Computed values

Formula	Symmetry	Theory	Remark	Formation energy [eV atom⁻¹]
GaLuNi4	F-43m	rMS-RPBEl	-	-0.42
CaPtTe	I4_1md	DFT (r2SCAN)	-	-1.10
Ag2BaLaSb2	P-3m1	hybrid DFT (HSE06)	doubtful: it includes the strain energy of another functional's geometry	-0.89
CaRh3GaGe	P-6m2	DFT (LDA)	-	-0.70